Computed values

| formula | space group | system | method | remark | result |
|---|---|---|---|---|---|
| copper interstitial in amorphous Hf41Si11N48 | - | relaxed from the largest voids, mean over sites | PBEsol on r2SCAN geometries | the same calculation in r2SCAN missed its lab check; a learned potential made the glass; other atoms move most in some hops; some hops don't start from their lowest state; single hops understate the barrier to diffusion | minimum single-hop barrier 0.81 eV; solution energy at the transition state of the lowest-barrier hop (bulk Cu reference) 1.29 eV |
| oxygen vacancy near the a-SiO2/a-InGaZnO4 interface | - | 3.1 Å into the amorphous InGaZnO4 from interface 2, total charge +2, reaction: H in the O vacancy + H on a nearby anion → the vacancy + H2 | HSE06 + transition-state theory with a kT/h prefactor | one path at one site in one model; the H2 is bound to the site; the reactants have a lower arrangement; not checked against measurements | log10 of the ZPE-corrected forward rate constant in s⁻¹ at 125 °C 0.0; log10 of the ZPE-corrected forward rate constant in s⁻¹ at 400 °C 5.5 |
| HfSiO4 | I41/amd | Si on Hf's site, charge +2, spin 1, about C1 symmetry, nucleus: Si with 4 O at 1.57 to 1.67 Å, 3.29 Å from the atom with the most spin | r2SCAN on HSE06 geometries | a lower, rearranged state exists | ∫(ρ↑ − ρ↓) dV over the atom's Voronoi cell -0.017 electrons |
| α-cristobalite SiO2(101) with 4.9 F per nm² | - | etch step (*O)2SiF2 + FNO(g) → (*O)SiF3 + *ONO (FNO breaking the Si-O back bond; once the site has reacted with 1 HF), 1.63 nm² cell | transition-state theory on r2SCAN+rVV10 | this method missed its lab check on barriers; a lower path may exist | log10 of the rate of passage through the TS in s⁻¹ per free site from the gas-phase reactant at 1 Torr and 25 °C -4.9; log10 of the rate of passage through the TS in s⁻¹ per free site from the gas-phase reactant at 1 Torr and 250 °C -2.6; log10 of the rate of passage through the TS in s⁻¹ per free site from the gas-phase reactant at 1 Torr and 600 °C -1.1; log₁₀ of the surface reaction rate constant k (s⁻¹) from the adsorbed state at 25 °C 2.4; log₁₀ of the surface reaction rate constant k (s⁻¹) from the adsorbed state at 250 °C 5.8 |